(10-10) LaCl3, reaction La(CF3COO)* + Cl* + CF3COOH(g) → La(CF3COO)2* + HCl(g) at a top La atom (originally bonded to 8 Cl), 1.96 nm² cell | rev-vdW-DF2//r2SCAN+rVV10 (remark: not checked against measurements) | reaction energy of the ligand's uptake: -0.15 eV
the aqueous conversion of [Ti(C2H3O2)(H2O)5]²⁺ (pentagonal bipyramidal, doublet, ligand bound by 2 carboxyl O) to [Ti(C2H3O2)(H2O)5]²⁺ (octahedral, doublet, ligand bound by 1 carboxyl O), ligand, in any protonation state: acetate | PBE0-D3(BJ)/SMD//B3LYP-D4 with no outer waters (remark: not checked against measurements) | standard Gibbs energy change at 25 °C: -6.0 kJ/mol
a shorted capacitor of polar (Pca21) Hf0.5Zr0.5O2 (111) between Rh(111) electrodes, 6 cation planes thick, ordered alloy, fcc Rh strained to fit the film, abrupt single-domain model, polarization counted from cubic fluorite, with 1/2 N added for each outermost cation at its top interface, polarized toward the top interface, planes counted from the interface that the polarization points away from | r2SCAN+rVV10 (remark: not checked against measurements) | mean cation Bader charge in cation plane 1: 2.59 e | mean cation Bader charge in cation plane 2: 2.67 e | mean cation Bader charge in cation plane 3: 2.67 e | mean cation Bader charge in cation plane 4: 2.67 e | mean cation Bader charge in cation plane 5: 2.67 e | mean cation Bader charge in cation plane 6: 2.60 e
W diffusion along the Rh(111)/Ta-terminated WC-type TaN(0001) coincidence interface, matched at 16:13 surface cells, rotated by 13.9°, TaN strained by 1.5% and 1.5% | PBEsol (remark: the same calculation in r2SCAN missed its lab check; an idealized interface; metastable, as the host can rebuild around the defect) | activation energy including any defect formation (along [-101]): 4.06 eV | activation energy including any defect formation (along [1-21]): 4.06 eV | activation energy in the easiest direction minus the bulk's: -0.38 eV | activation energy in the easiest direction minus the bulk's, plus the segregation energy: -0.21 eV
a-InGaZnO (In:Ga:Zn = 4:1:1), Ga atom (bonded to 4 O; 3.93 Å from the defect) at an O vacancy (charge 0; the missing O was bonded to 2 In, 1 Ga and 1 Zn; nearest metals Zn at 1.7 Å, Ga at 2.0 Å, In at 2.4 Å, In at 2.6 Å and Ga at 3.2 Å) | r2SCAN (remark: such values missed their lab check; a learned potential made the glass) | quadrupole coupling C_Q of ⁷¹Ga: 27.8 MHz | field-gradient asymmetry η: 0.77
Ti(CH3)2Cp2 adsorbed on Si-terminated C54-TiSi2(111) precovered with 5.5 I per nm², 1.82 nm² cell | rev-vdW-DF2 (remark: the surface itself rearranges) | net Bader charge on the adsorbate: -0.05 e | work function change on adsorption: 0.13 eV | highest harmonic wavenumber of the adsorbate: 3161 cm-1
hexagonal BN, N-on-B antisite defect (N_B), at the measured lattice, charge +1, spin 1/2, about D3h symmetry, nucleus: N with 3 B at 1.42 to 1.46 Å, 2.89 Å from the atom with the most spin, mean of 3 alike | HSE06 | isotropic ¹⁴N hyperfine coupling a: 1.03 MHz | axial ¹⁴N hyperfine coupling b (A∥ = a + 2b): 1.36 MHz | quadrupole coupling eQVzz/h of ¹⁴N: 0.16 MHz | field-gradient asymmetry η: 0.22 | net spin on the atom (in its Voronoi cell): 0.025 electrons | net s spin on the atom (in its PAW sphere): 0.001 electrons
the aqueous cleavage of the Si-O bond of SiH(GeH3)2-OH (a cluster model of SiGe) by HF with H3O⁺, 3 further explicit waters, etchant at 1 mol/L, its parts already together, associative path | PBE0-D3(BJ)/SMD//B3LYP-D4 (remark: this method missed its lab check; no saddle was found, so a constrained structure stands in for it) | Gibbs energy of the second transition state relative to the separated reactants (Si-O breaks, 25 °C): 23.3 kJ/mol